intermetallic ZrIr4Be (P4/mmm, #123); r2SCAN; magnetic moment 0.00 μB per atom
Sn16ICl8F55 (P4mm); r2SCAN+rVV10; magnetic moment 0.00 μB per atom
cesium indium telluride (CsInTe2) (C2/c, #15); PBE; magnetic moment 0.00 μB per atom
intermetallic Sr3Sn5 (Cmcm, #63); r2SCAN; magnetic moment 0.00 μB per atom
CaCl2 (calcium chloride) (P-3m1, #164); vdW-DF3-opt2; magnetic moment 0.00 μB per atom
BaHfS3 (barium hafnium sulfide) (Pnma, #62); PBE; magnetic moment 0.00 μB per atom
intermetallic MoAl5 (P6322, #182); r2SCAN; magnetic moment 0.00 μB per atom
intermetallic Mn2Pt5Zn (P4mm, #99); r2SCAN; magnetic moment 0.00 μB per atom
ErSbO4 (P21/c, #14); r2SCAN (remark: 4f moments left out); magnetic moment 0.00 μB per atom
intermetallic Li2BaMg2 (I4/mmm, #139); PBE; magnetic moment 0.00 μB per atom
cobalt chromium rhodium sulfide (Co2Cr3RhS8) (R-3m, #166); r2SCAN; magnetic moment 0.21 μB per atom
LiAsSe2 (Pca21, #29); r2SCAN; magnetic moment 0.00 μB per atom
Ba2Sr(O2)3 (P-62m, #189); r2SCAN; magnetic moment 0.00 μB per atom
TaV2CAs (Cmcm, #63); r2SCAN; magnetic moment 0.00 μB per atom
SrSO4 (strontium sulfate) (I41/amd, #141); PBE; magnetic moment 0.00 μB per atom
Na2Ir2SnC (Immm); r2SCAN; magnetic moment 0.00 μB per atom
bismuth aluminum selenide (BiAlSe3) (Ama2, #40); r2SCAN+rVV10; magnetic moment 0.00 μB per atom
LiAlSCl2 (Cc, #9); r2SCAN; magnetic moment 0.00 μB per atom
sodium nickel oxide (Na3NiO4) (Pmn21, #31); r2SCAN+U; magnetic moment 0.00 μB per atom
calcium molybdenum oxide (CaMoO3) (Imma, #74); r2SCAN; magnetic moment 0.00 μB per atom
AgPbSeF (R-3m, #166); r2SCAN+rVV10; magnetic moment 0.00 μB per atom
intermetallic Mg2Ru5Sn3 (C2/m, #12); r2SCAN; magnetic moment 0.00 μB per atom
Tl2TeCl6 (Fm-3m, #225); HSEsol; magnetic moment 0.00 μB per atom
Bi4O4TeCl (Cmmm, #65); r2SCAN+rVV10; magnetic moment 0.00 μB per atom